* ordered AlSiAs₀.₂₅P₀.₇₅ (space group Cm, monoclinic): rev-vdW-DF2 hole mass (harmonic mean over directions) 0.281 m_e
* ordered Mg₀.₅Cd₀.₂₅Zn₀.₂₅O (space group P4̄m2, tetragonal): PBEsol (remark: doubtful) hole mass (harmonic mean over directions) 0.707 m_e
* Ca₂TiSnO₆ (space group Fm3̄m, cubic): WC (remark: doubtful) hole mass (harmonic mean over directions) 1.091 m_e
* BeCuAgSiS₄ (space group I4̄, tetragonal): PBEsol hole mass (harmonic mean over directions) 0.498 m_e, shear modulus (Hill average) 33.10 GPa, Young's modulus (Hill average) 88.17 GPa, highest zone-centre vibration of the computed cell 563.1 cm⁻¹, energy of mixing from BeCu2SiS4 and BeAg2SiS4 in the I-42m structure 18.52 meV/atom, Poisson's ratio (Hill average) 0.332
* CsNO₂ (space group Cm, monoclinic): r²SCAN (remark: doubtful) hole mass (harmonic mean over directions) 3.618 m_e
* Cd₃Zn₃Se₂Te₄ (space group Cm, monoclinic): LDA (remark: doubtful: the gap is so narrow that the bands may be inverted) hole mass (harmonic mean over directions) 0.120 m_e
* ordered RbCl₀.₂I₀.₈ (space group Immm, orthorhombic): MGGAC hole mass (harmonic mean over directions) 1.683 m_e
* BeCdSi₂As₄ (space group I4̄, tetragonal): LDA hole mass (harmonic mean over directions) 0.195 m_e
* HgCN2 (space group I-42d): PBEsol (remark: doubtful) hole mass (harmonic mean over directions) 1.432 m_e
* ordered SrZn₀.₅Cd₀.₅OSe (space group Cm, monoclinic): r²SCAN hole mass (harmonic mean over directions) 0.477 m_e
* Ga₂GeTe (space group I4̄2d, tetragonal): LAK hole mass (harmonic mean over directions) 0.124 m_e
* Rb₄Br₂IClF₄ (space group Amm2, orthorhombic): r²SCAN (remark: doubtful) hole mass (harmonic mean over directions) 2.266 m_e
* BaPtSO₆ (space group P312, trigonal): r²SCAN hole mass (harmonic mean over directions) 3.003 m_e
* MgScNS (space group P4/mmm, tetragonal): PBEsol hole mass (harmonic mean over directions) 0.315 m_e, shear modulus (Hill average) 91.47 GPa, Young's modulus (Hill average) 220.7 GPa, elastic constant C11 295.9 GPa, elastic constant C12 70.12 GPa
* Ga₂Al₂NP₃ (space group C2, monoclinic): vdW-DF3-opt2 hole mass (harmonic mean over directions) 0.299 m_e
* CsMg2Zn2As3 (space group Pmmm): r²SCAN hole mass (harmonic mean over directions) 0.314 m_e